Simulation summary

gas-phase reaction Ag(iPr-amd) + H2O → Ag(OH) + HiPr-amd, iPr-amd: N,N'-diisopropylacetamidinato; transition-state theory on r2SCAN-D4//PBE0-D3(BJ) (remark: not checked against measurements; the saddle lies below the separated products; the reactants first form a complex; the barrier from the reactants' complex may be much higher); decadic logarithm of the rate per molecule (s⁻¹) at T = 200 °C with 100 Pa of the co-reactant: 2.1; decadic logarithm of the rate per molecule (s⁻¹) at T = 300 °C with 100 Pa of the co-reactant: 3.1; decadic logarithm of the rate per molecule (s⁻¹) at T = 400 °C with 100 Pa of the co-reactant: 3.9
gas-phase reaction TeF2 + NH3 → TeF(NH2) + HF; transition-state theory on PBE0-D3(BJ) (remark: not checked against measurements; the barrier from the reactants' complex may be much higher); decadic logarithm of the rate per molecule (s⁻¹) at T = 200 °C with 100 Pa of the co-reactant: -3.5; decadic logarithm of the rate per molecule (s⁻¹) at T = 300 °C with 100 Pa of the co-reactant: -2.5; decadic logarithm of the rate per molecule (s⁻¹) at T = 400 °C with 100 Pa of the co-reactant: -1.8
the gas-phase reaction TaF5 + NH3 → TaF4(NH2) + HF; transition-state theory on ωB97M(2)//PBE0-D3(BJ) (remark: not checked against measurements; the saddle lies below the separated products; the barrier from the reactants' complex may be much higher); decadic logarithm of the rate per molecule (s⁻¹) at T = 200 °C with 100 Pa of the co-reactant: -2.0; decadic logarithm of the rate per molecule (s⁻¹) at T = 300 °C with 100 Pa of the co-reactant: -1.1; decadic logarithm of the rate per molecule (s⁻¹) at T = 400 °C with 100 Pa of the co-reactant: -0.5
gas-phase reaction Mn(MeCp)(CO)3 + H2O → Mn(OH)(CO)3 + MeCpH; transition-state theory on PBE0-D3(BJ) (remark: not checked against measurements; the saddle lies below the separated products; the barrier from the reactants' complex may be much higher); decadic logarithm of the rate per molecule (s⁻¹) at T = 200 °C with 100 Pa of the co-reactant: -18.0; decadic logarithm of the rate per molecule (s⁻¹) at T = 300 °C with 100 Pa of the co-reactant: -14.4; decadic logarithm of the rate per molecule (s⁻¹) at T = 400 °C with 100 Pa of the co-reactant: -11.8
gas-phase reaction Zr(OMe)4 + HF → ZrF(OMe)3 + MeOH; transition-state theory on ωB97M-V//PBE0-D3(BJ) (remark: not checked against measurements; the reactants first form a complex; the barrier from the reactants' complex may be much higher; at the collision or kT/h limit); decadic logarithm of the rate per molecule (s⁻¹) at T = 300 °C with 100 Pa of the co-reactant: 6.9
the gas-phase reaction SiEt4 + HF → SiEt3F + C2H6; transition-state theory on ωB97M-V//PBE0-D3(BJ) (remark: not checked against measurements; the barrier from the reactants' complex may be much higher); decadic logarithm of the rate per molecule (s⁻¹) at T = 200 °C with 100 Pa of the co-reactant: -13.2; decadic logarithm of the rate per molecule (s⁻¹) at T = 300 °C with 100 Pa of the co-reactant: -10.4; decadic logarithm of the rate per molecule (s⁻¹) at T = 400 °C with 100 Pa of the co-reactant: -8.4
the gas-phase reaction Ta(OEt)5 + NH3 → Ta(NH2)(OEt)4 + EtOH; transition-state theory on r2SCAN-D4//PBE0-D3(BJ) (remark: not checked against measurements; the saddle lies below the separated products; the barrier from the reactants' complex may be much higher); decadic logarithm of the rate per molecule (s⁻¹) at T = 200 °C with 100 Pa of the co-reactant: 0.7; decadic logarithm of the rate per molecule (s⁻¹) at T = 300 °C with 100 Pa of the co-reactant: 0.9; decadic logarithm of the rate per molecule (s⁻¹) at T = 400 °C with 100 Pa of the co-reactant: 1.1
gas-phase reaction ZrBr4 + H2S → ZrBr3(SH) + HBr; transition-state theory on r2SCAN-D4//PBE0-D3(BJ) (remark: not checked against measurements; the saddle lies below the separated products; the barrier from the reactants' complex may be much higher); decadic logarithm of the rate per molecule (s⁻¹) at T = 200 °C with 100 Pa of the co-reactant: -2.9; decadic logarithm of the rate per molecule (s⁻¹) at T = 300 °C with 100 Pa of the co-reactant: -1.8; decadic logarithm of the rate per molecule (s⁻¹) at T = 400 °C with 100 Pa of the co-reactant: -1.0
gas-phase reaction Sn(tBu)(NMe2)3 + NH3 → Sn(tBu)(NH2)(NMe2)2 + HNMe2; transition-state theory on CCSD(T)//PBE0-D3(BJ) (remark: not checked against measurements; the barrier from the reactants' complex may be much higher); decadic logarithm of the rate per molecule (s⁻¹) at T = 200 °C with 100 Pa of the co-reactant: -3.6; decadic logarithm of the rate per molecule (s⁻¹) at T = 300 °C with 100 Pa of the co-reactant: -2.6; decadic logarithm of the rate per molecule (s⁻¹) at T = 400 °C with 100 Pa of the co-reactant: -1.8
gas-phase reaction IrCp(cod) + NH3 → Ir(NH2)(cod) + CpH, cod: 1,5-cyclooctadiene; transition-state theory on ωB97M(2)//ωB97M-V (remark: not checked against measurements; the saddle lies below the separated products; a species has a lower, rearranged form; the barrier from the reactants' complex may be much higher); decadic logarithm of the rate per molecule (s⁻¹) at T = 200 °C with 100 Pa of the co-reactant: -18.8; decadic logarithm of the rate per molecule (s⁻¹) at T = 300 °C with 100 Pa of the co-reactant: -14.0; decadic logarithm of the rate per molecule (s⁻¹) at T = 400 °C with 100 Pa of the co-reactant: -10.6
the gas-phase reaction Zn(OEt)2 + H2O → Zn(OH)(OEt) + EtOH; transition-state theory on r2SCAN-D4//PBE0-D3(BJ) (remark: not checked against measurements; the saddle lies below the separated products; the reactants first form a complex; the barrier from the reactants' complex may be much higher); decadic logarithm of the rate per molecule (s⁻¹) at T = 200 °C with 100 Pa of the co-reactant: 5.3; decadic logarithm of the rate per molecule (s⁻¹) at T = 300 °C with 100 Pa of the co-reactant: 4.7; decadic logarithm of the rate per molecule (s⁻¹) at T = 400 °C with 100 Pa of the co-reactant: 4.4
gas-phase reaction SiMeCl3 + HF → SiFCl3 + CH4; transition-state theory on PBE0-D3(BJ) (remark: not checked against measurements; the barrier from the reactants' complex may be much higher); decadic logarithm of the rate per molecule (s⁻¹) at T = 200 °C with 100 Pa of the co-reactant: -15.5; decadic logarithm of the rate per molecule (s⁻¹) at T = 300 °C with 100 Pa of the co-reactant: -12.3; decadic logarithm of the rate per molecule (s⁻¹) at T = 400 °C with 100 Pa of the co-reactant: -10.1
gas-phase reaction SiH2I2 + NH3 → SiHI2(NH2) + H2; transition-state theory on ωB97M(2)//PBE0-D3(BJ) (remark: not checked against measurements; the barrier from the reactants' complex may be much higher); decadic logarithm of the rate per molecule (s⁻¹) at T = 200 °C with 100 Pa of the co-reactant: -14.1; decadic logarithm of the rate per molecule (s⁻¹) at T = 300 °C with 100 Pa of the co-reactant: -11.1; decadic logarithm of the rate per molecule (s⁻¹) at T = 400 °C with 100 Pa of the co-reactant: -9.0
gas-phase reaction Ir(EtCp)(cod) + H2O → Ir(OH)(cod) + EtCpH, cod: 1,5-cyclooctadiene; transition-state theory on PBE0-D3(BJ) (remark: not checked against measurements; the saddle lies below the separated products; the barrier from the reactants' complex may be much higher); decadic logarithm of the rate per molecule (s⁻¹) at T = 200 °C with 100 Pa of the co-reactant: -13.6; decadic logarithm of the rate per molecule (s⁻¹) at T = 300 °C with 100 Pa of the co-reactant: -9.5; decadic logarithm of the rate per molecule (s⁻¹) at T = 400 °C with 100 Pa of the co-reactant: -7.1
gas-phase reaction TiCp2Cl2 + HF → TiCpFCl2 + CpH; transition-state theory on CCSD(T)//PBE0-D3(BJ) (remark: not checked against measurements; the barrier from the reactants' complex may be much higher); decadic logarithm of the rate per molecule (s⁻¹) at T = 200 °C with 100 Pa of the co-reactant: -13.6; decadic logarithm of the rate per molecule (s⁻¹) at T = 300 °C with 100 Pa of the co-reactant: -10.8; decadic logarithm of the rate per molecule (s⁻¹) at T = 400 °C with 100 Pa of the co-reactant: -8.7
gas-phase reaction Ta(NtBu)(NEt2)3 + NH3 → Ta(NtBu)(NH2)(NEt2)2 + HNEt2; transition-state theory on ωB97M(2)//PBE0-D3(BJ) (remark: not checked against measurements; the barrier from the reactants' complex may be much higher); decadic logarithm of the rate per molecule (s⁻¹) at T = 200 °C with 100 Pa of the co-reactant: -2.7; decadic logarithm of the rate per molecule (s⁻¹) at T = 300 °C with 100 Pa of the co-reactant: -1.9; decadic logarithm of the rate per molecule (s⁻¹) at T = 400 °C with 100 Pa of the co-reactant: -1.4
gas-phase reaction Rh(allyl)(CO)2 + NH3 → Rh(NH2)(CO)2 + propene; transition-state theory on CCSD(T)//PBE0-D3(BJ) (remark: not checked against measurements; the saddle lies below the separated products; the barrier from the reactants' complex may be much higher); decadic logarithm of the rate per molecule (s⁻¹) at T = 200 °C with 100 Pa of the co-reactant: -7.0; decadic logarithm of the rate per molecule (s⁻¹) at T = 300 °C with 100 Pa of the co-reactant: -5.3; decadic logarithm of the rate per molecule (s⁻¹) at T = 400 °C with 100 Pa of the co-reactant: -4.1
gas-phase reaction SiMe3(NHSiMe3) + NH3 → SiMe3(NH2) + SiMe3(NH2); transition-state theory on ωB97M-V//PBE0-D3(BJ) (remark: not checked against measurements; the barrier from the reactants' complex may be much higher); decadic logarithm of the rate per molecule (s⁻¹) at T = 200 °C with 100 Pa of the co-reactant: -16.7; decadic logarithm of the rate per molecule (s⁻¹) at T = 300 °C with 100 Pa of the co-reactant: -13.5; decadic logarithm of the rate per molecule (s⁻¹) at T = 400 °C with 100 Pa of the co-reactant: -11.2
gas-phase reaction Zn(NEt2)2 + H2O → Zn(NEt2)(OH) + HNEt2; transition-state theory on CCSD(T)//PBE0-D3(BJ) (remark: not checked against measurements; the saddle lies below the separated products; the reactants first form a complex; the barrier from the reactants' complex may be much higher); decadic logarithm of the rate per molecule (s⁻¹) at T = 200 °C with 100 Pa of the co-reactant: 4.9; decadic logarithm of the rate per molecule (s⁻¹) at T = 300 °C with 100 Pa of the co-reactant: 4.6; decadic logarithm of the rate per molecule (s⁻¹) at T = 400 °C with 100 Pa of the co-reactant: 4.3
the gas-phase reaction SeBr2 + H2O → SeBr(OH) + HBr; transition-state theory on CCSD(T)//PBE0-D3(BJ) (remark: not checked against measurements; the barrier from the reactants' complex may be much higher); decadic logarithm of the rate per molecule (s⁻¹) at T = 200 °C with 100 Pa of the co-reactant: -8.8; decadic logarithm of the rate per molecule (s⁻¹) at T = 300 °C with 100 Pa of the co-reactant: -6.8; decadic logarithm of the rate per molecule (s⁻¹) at T = 400 °C with 100 Pa of the co-reactant: -5.4
gas-phase reaction SiH2Cl2 + NH3 → SiHCl2(NH2) + H2; transition-state theory on r2SCAN-D4//PBE0-D3(BJ) (remark: not checked against measurements; the barrier from the reactants' complex may be much higher); decadic logarithm of the rate per molecule (s⁻¹) at T = 200 °C with 100 Pa of the co-reactant: -11.5; decadic logarithm of the rate per molecule (s⁻¹) at T = 300 °C with 100 Pa of the co-reactant: -9.0; decadic logarithm of the rate per molecule (s⁻¹) at T = 400 °C with 100 Pa of the co-reactant: -7.2
gas-phase reaction Mg(dmap)2 + H2O → Mg(OH)(dmap) + Hdmap, dmap: 1-dimethylamino-2-propoxo; transition-state theory on ωB97M-V//PBE0-D3(BJ) (remark: not checked against measurements; the saddle lies below the separated products; the reactants first form a complex; the barrier from the reactants' complex may be much higher); decadic logarithm of the rate per molecule (s⁻¹) at T = 200 °C with 100 Pa of the co-reactant: 2.5; decadic logarithm of the rate per molecule (s⁻¹) at T = 300 °C with 100 Pa of the co-reactant: 3.9; decadic logarithm of the rate per molecule (s⁻¹) at T = 400 °C with 100 Pa of the co-reactant: 4.8
gas-phase reaction Mo(thd)3 + H2 → MoH(thd)2 + Hthd, thd: 2,2,6,6-tetramethyl-3,5-heptanedionato; transition-state theory on PBE0-D3(BJ) (remark: not checked against measurements; the saddle lies below the separated products; oxidative addition wasn't searched); decadic logarithm of the rate per molecule (s⁻¹) at T = 200 °C with 100 Pa of the co-reactant: -10.0; decadic logarithm of the rate per molecule (s⁻¹) at T = 300 °C with 100 Pa of the co-reactant: -7.6; decadic logarithm of the rate per molecule (s⁻¹) at T = 400 °C with 100 Pa of the co-reactant: -5.9
gas-phase reaction Sn(OtBu)4 + H2O → Sn(OH)(OtBu)3 + tBuOH; transition-state theory on ωB97M(2)//PBE0-D3(BJ) (remark: not checked against measurements; the barrier from the reactants' complex may be much higher); decadic logarithm of the rate per molecule (s⁻¹) at T = 200 °C with 100 Pa of the co-reactant: 0.4; decadic logarithm of the rate per molecule (s⁻¹) at T = 300 °C with 100 Pa of the co-reactant: 0.7; decadic logarithm of the rate per molecule (s⁻¹) at T = 400 °C with 100 Pa of the co-reactant: 1.0
the gas-phase reaction Ta(OMe)5 + HF → TaF(OMe)4 + MeOH; transition-state theory on ωB97M-V//PBE0-D3(BJ) (remark: not checked against measurements; the reactants first form a complex; a lower saddle may have been missed; the barrier from the reactants' complex may be much higher); decadic logarithm of the rate per molecule (s⁻¹) at T = 200 °C with 100 Pa of the co-reactant: 5.9; decadic logarithm of the rate per molecule (s⁻¹) at T = 300 °C with 100 Pa of the co-reactant: 5.3; decadic logarithm of the rate per molecule (s⁻¹) at T = 400 °C with 100 Pa of the co-reactant: 4.8
gas-phase reaction Cu(hfac)(vtms) + H2 → CuH(vtms) + Hhfac, hfac: hexafluoroacetylacetonato, vtms: vinyltrimethylsilane; transition-state theory on PBE0-D3(BJ)//ωB97M-V (remark: not checked against measurements; the saddle lies below the separated products; oxidative addition wasn't searched); decadic logarithm of the rate per molecule (s⁻¹) at T = 200 °C with 100 Pa of the co-reactant: -7.8; decadic logarithm of the rate per molecule (s⁻¹) at T = 300 °C with 100 Pa of the co-reactant: -5.7; decadic logarithm of the rate per molecule (s⁻¹) at T = 400 °C with 100 Pa of the co-reactant: -4.3
the gas-phase reaction Se(SiMe3)2 + H2O → Se(SiMe3)(OH) + SiHMe3; transition-state theory on ωB97M(2)//PBE0-D3(BJ) (remark: not checked against measurements; the barrier from the reactants' complex may be much higher); decadic logarithm of the rate per molecule (s⁻¹) at T = 200 °C with 100 Pa of the co-reactant: -41.2; decadic logarithm of the rate per molecule (s⁻¹) at T = 300 °C with 100 Pa of the co-reactant: -33.5; decadic logarithm of the rate per molecule (s⁻¹) at T = 400 °C with 100 Pa of the co-reactant: -28.0
gas-phase reaction Hf(MeCp)2Me(OMe) + HF → Hf(MeCp)MeF(OMe) + MeCpH; transition-state theory on ωB97M(2)//PBE0-D3(BJ) (remark: not checked against measurements; the barrier from the reactants' complex may be much higher); decadic logarithm of the rate per molecule (s⁻¹) at T = 200 °C with 100 Pa of the co-reactant: -3.9; decadic logarithm of the rate per molecule (s⁻¹) at T = 300 °C with 100 Pa of the co-reactant: -2.8; decadic logarithm of the rate per molecule (s⁻¹) at T = 400 °C with 100 Pa of the co-reactant: -2.0
the gas-phase reaction WCp2H2 + H2O → WCp2H(OH) + H2; transition-state theory on PBE0-D3(BJ) (remark: not checked against measurements; the barrier from the reactants' complex may be much higher); decadic logarithm of the rate per molecule (s⁻¹) at T = 200 °C with 100 Pa of the co-reactant: -20.0; decadic logarithm of the rate per molecule (s⁻¹) at T = 300 °C with 100 Pa of the co-reactant: -16.0; decadic logarithm of the rate per molecule (s⁻¹) at T = 400 °C with 100 Pa of the co-reactant: -13.2
gas-phase reaction RuCp2 + HF → RuCpF + CpH; transition-state theory on PBE0-D3(BJ) (remark: not checked against measurements; the saddle lies below the separated products; the barrier from the reactants' complex may be much higher); decadic logarithm of the rate per molecule (s⁻¹) at T = 200 °C with 100 Pa of the co-reactant: -18.1; decadic logarithm of the rate per molecule (s⁻¹) at T = 300 °C with 100 Pa of the co-reactant: -13.2; decadic logarithm of the rate per molecule (s⁻¹) at T = 400 °C with 100 Pa of the co-reactant: -9.8
the gas-phase reaction SiH3Me + H2O → SiH3(OH) + CH4; transition-state theory on ωB97M(2)//PBE0-D3(BJ) (remark: not checked against measurements; the barrier from the reactants' complex may be much higher); decadic logarithm of the rate per molecule (s⁻¹) at T = 200 °C with 100 Pa of the co-reactant: -18.7; decadic logarithm of the rate per molecule (s⁻¹) at T = 300 °C with 100 Pa of the co-reactant: -14.9; decadic logarithm of the rate per molecule (s⁻¹) at T = 400 °C with 100 Pa of the co-reactant: -12.2
gas-phase reaction Nb(OiPr)5 + NH3 → Nb(NH2)(OiPr)4 + iPrOH; transition-state theory on ωB97M-V//PBE0-D3(BJ) (remark: not checked against measurements; the saddle lies below the separated products; the barrier from the reactants' complex may be much higher); decadic logarithm of the rate per molecule (s⁻¹) at T = 200 °C with 100 Pa of the co-reactant: -0.9; decadic logarithm of the rate per molecule (s⁻¹) at T = 300 °C with 100 Pa of the co-reactant: -0.5; decadic logarithm of the rate per molecule (s⁻¹) at T = 400 °C with 100 Pa of the co-reactant: -0.2